Calculated properties

r2SCAN+rVV10 predicts that an isolated slab with 6 metal-atom layers built from bulk antipolar Pbca HfO2 in the (001) orientation (Miller indices referred to a 10.0 × 5.2 × 5.0 Å cell, under +1.5% biaxial strain, clean surfaces) (remark: this method missed its lab check) has a change from the bulk in the spacing between cation layers 1 and 2 (counted from the surface, mean of both faces) of -2.1 %, a change from the bulk in the spacing between cation layers 2 and 3 (counted from the surface, mean of both faces) of 0.1 % and a change from the bulk in the spacing between cation layers 3 and 4 (counted from the surface, mean of both faces) of -0.2 %. r2SCAN+rVV10 predicts that a slab model of the orthorhombic Pbcn ZrO2 (111) surface (free-standing, 5 cation layers) (indexing cell: 5.0 × 5.6 × 5.2 Å, surface substitution: O → 2 F, count on each face: 2 per 48 Å² cell) (remark: not checked against measurements; the Pbcn crystal isn't quite a minimum) has a change from the bulk in the spacing between cation layers 1 and 2 (counted from the surface, mean of both faces) of 1.2 % and a change from the bulk in the spacing between cation layers 2 and 3 (counted from the surface, mean of both faces) of 0.7 %.